DFT results

Crystal; Space group; System; Theory; Remark; Surface energy [J m⁻²]
MgPd3Au3(10-11) surface; P63/m; 7.6 Å film; WC; doubtful: it includes the strain energy of another functional's geometry; 1.77
Zr6C3N2(110) surface; C2/m; 4.7 Å film; SG4; doubtful: it includes the strain energy of another functional's geometry; 2.67
Sr2N2F(010) surface; C2/c; 4.2 Å film; r²SCAN; -; 0.80
Pt2NiCu3(100) surface; C2/m; 3.9 Å film; HSE06; doubtful: it includes the strain energy of another functional's geometry; 1.91
KCaBrI2(010) surface; P21/m; 9.1 Å film; LDA; doubtful: it includes the strain energy of another functional's geometry; 0.30
SrIr2Si2(100) surface; I4/mmm; 12.3 Å film; r²SCAN; -; 1.71
Ti4RuFe3(110) surface; P4/mmm; 10.4 Å film; HSE06; doubtful: it includes the strain energy of another functional's geometry; 3.22
Pd8AuIn2; C2/m; (001) surface, 12.1 Å film; vdW-DF-cx; doubtful: it includes the strain energy of another functional's geometry; 1.80